Simulation summary

formula	symmetry	theory	CIELAB lightness L*	a*	CIELAB yellow-blue coordinate b*	C*_ab
Nb₂V₂GeSi	P4mm, No. 99	DFT-r2SCAN	79	-2	2	2
La₅Pd₂Au₅ intermetallic	C2/m, No. 12	DFT-r2SCAN	75	5	12	13
YRh4Ga2Al	R-3m	DFT-r2SCAN	77	-3	6	7
Sb2Se	P21/m	r2SCAN+rVV10	78	-2	-2	3
zirconium zinc germanide (Zr₂ZnGe₂)	C2/m, No. 12	DFT-r2SCAN	76	0.00	3	3
Ni₈Si₂As	Immm, No. 71	DFT-r2SCAN	80	1	10	10
Pt9Sn2Bi	P4/mmm	DFT-r2SCAN	82	1	1	2
TiNbMoGa intermetallic	P4mm, No. 99	DFT-r2SCAN	81	0.00	0.00	1
Y₃Mg₃IrCuAl	P6̄, No. 174	DFT-r2SCAN	82	0.00	4	4
ScZrRhPd intermetallic	F4̄3m, No. 216	DFT-r2SCAN	70	5	16	16
Y2PtGa8	P4/mmm	DFT-r2SCAN	83	1	-2	2
ScRhBi intermetallic	F4̄3m, No. 216	DFT-r2SCAN	71	-3	-3	4
strontium gold gallium germanide (Sr₂Au₄GaGe₃)	P4̄m2, No. 115	DFT-r2SCAN	78	0.00	4	4
AgAu2	Cmcm	DFT-r2SCAN	92	0.00	37	37
Pt2AgZn	R-3m	DFT-r2SCAN	80	1	10	10
cobalt gallium germanide (CoGaGe)	F4̄3m, No. 216	DFT-r2SCAN	74	0.00	-1	1
Zr5Au4In	P4/mmm	DFT-r2SCAN	74	3	6	7
Hf₃PdCu₂Al₃ intermetallic	P6̄2m, No. 189	DFT-r2SCAN	77	0.00	1	1
MoRhPt₂ intermetallic	Pmm2, No. 25	DFT-r2SCAN	87	-1	-2	2
CaIn₆Bi intermetallic	Cmmm, No. 65	DFT-r2SCAN	93	-1	2	2
Mg₁₄AgGa intermetallic	Amm2, No. 38	DFT-r2SCAN	96	0.00	1	1
BaPtBi3	Pmn21	r2SCAN+rVV10	76	1	0.00	1
Sr2Ir3PdGe4	P-4m2	DFT-r2SCAN	79	4	8	8
Ba2Au6ZnGa	R-3m	DFT-r2SCAN	80	-2	-1	2
Ir2HfAl	P4/mmm	DFT-r2SCAN	72	5	2	5
magnesium nickel antimonide (Mg₄Ni₅Sb₄)	R3m, No. 160	DFT-r2SCAN	62	5	-15	16
Sr₂Sb₂Te	I4/mmm, No. 139	r2SCAN+rVV10	73	10	34	36
strontium silicide (SrSi)	Cmcm, No. 63	DFT-r2SCAN	67	0.00	-5	5
Sc₅Pt₂Ga₅ intermetallic	C2/m, No. 12	DFT-r2SCAN	77	0.00	0.00	0.00
MgAg8Al2	C2/m	DFT-r2SCAN	86	4	4	6
Ca₅Au₄ intermetallic	P2₁/c, No. 14	DFT-r2SCAN	88	-5	10	11
La₈SiP₃Cl₄	R3̄m, No. 166	r2SCAN+rVV10	52	8	0.00	8